{"formula": "orthorhombic TiCrCo", "sg": "Amm2, #38", "xc": "r²SCAN", "ωp [eV]": 2.10, "Fermi-surface rms average of vF [×10⁵ m/s]": 1.60, "figure of merit ρ0λ [×10⁻¹⁶ Ω m²]": 19.7, "smallest intraband plasma frequency [eV]": 1.95, "largest principal value of ωp [eV]": 2.27, "ρλ product along the best axis [×10⁻¹⁶ Ω m²]": 18.3}
{"formula": "monoclinic Sr2YHfAs4", "sg": "P2/m, #10", "xc": "r2SCAN+rVV10", "ωp [eV]": 2.79, "Fermi-surface rms average of vF [×10⁵ m/s]": 4.79, "figure of merit ρ0λ [×10⁻¹⁶ Ω m²]": 32.0, "smallest intraband plasma frequency [eV]": 2.20, "largest principal value of ωp [eV]": 3.06, "ρλ product along the best axis [×10⁻¹⁶ Ω m²]": 26.7}